Hg<sub>3</sub>Zn<sub>3</sub>Se<sub>5</sub>Te (P3m1) / SG4 (remark: without LO-TO splitting) / highest phonon wavenumber at q = 0 (without LO–TO splitting): 223 cm⁻¹
GaIn<sub>4</sub>Sb<sub>2</sub>As<sub>3</sub> (Cm), -0.5% isotropic strain within the (100) plane / MACE-MPA-0 (machine-learned potential) / energy relative to the unstrained structure: 0.417 meV/atom / half-trace of the in-plane stress tensor (compression negative): -0.433 GPa